tantalum rhenium telluride TaReTe4 (P-6m2, #187)
functional: rev-vdW-DF2
ΔEf: -0.07 eV/atom

copper iodide CuI2 (P4/mmm, #123)
functional: PBE+D3(BJ)
ΔEf: -0.08 eV/atom

Na8Li3InPb4 intermetallic (P-6m2, #187)
functional: DFT-PBE
ΔEf: -0.14 eV/atom

B2N3Sb (C2/m, #12)
functional: LAK
remark: doubtful: it includes the strain energy of another functional's geometry
ΔEf: -0.44 eV/atom